Calculated properties

Crystal, Case, Functional, Remark, Result
reaction 13/3 Al(CH3)3(g) + ZrF4(g) → ZrAl3(s) + 4/3 AlF3(g) + 13/2 C2H6(g), -, rev-vdW-DF2, "this method missed its lab check, putting depositions too far uphill", electronic reaction energy -4.63 eV; reaction free energy with each gas at 1 bar (200 °C) -4.05 eV; reaction free energy with each gas at 1 bar (300 °C) -4.03 eV; reaction free energy with each gas at 1 bar (400 °C) -3.99 eV
interstitial O in amorphous Ga2O3, "at a site where it rests at charge 0 as a peroxide ion, with O bonded to Ga at 1.97 Å, Ga at 1.98 Å, and O bonded to Ga at 1.94 Å, Ga at 1.95 Å, Fermi level at the conduction band minimum, against ½O2", HSE06 (relaxed in HSE06), "a learned potential made the glass; not checked against measurements, and a related check on crystals missed; one site in one model; includes a lasting rearrangement of the glass", formation energy (charge -2) -2.40 eV